Calculated properties

ReAl [Pm-3m], on the lattice of MnAl by GGA-PBEsol => density of states within about 0.2 eV of the Fermi energy 0.864 states/eV per atom, ⟨v_F⟩ 6.674 10⁵ m/s